Calculated properties

Formula & Case & Method & Remark & Initial-state Zn 1s core-level binding energy shift relative to the Zn average in the defect-free film [eV] & Initial-state Zn 1s core-level binding energy shift relative to the same atom in the defect-free structure [eV] \\
\hline
low-density amorphous InGaZnO$_4$ (5.53 g/cm³) & Zn atom (bonded to 4 O; 3.35 Å from the defect) at an O vacancy holding two H (charge +2; as one H on metal and a hydroxyl; the missing O was bonded to 1 In and 2 Ga; nearest metals Ga at 1.7 Å, In at 2.2 Å, Ga at 2.5 Å, Zn at 3.0 Å and Ga at 3.5 Å) & DFT (r2SCAN) & not checked against measurements; a learned potential made the glass; without the cell's charged background, about 0.2 eV higher per unit of positive charge; with the core hole its sign may differ & -0.05 & -0.05 \\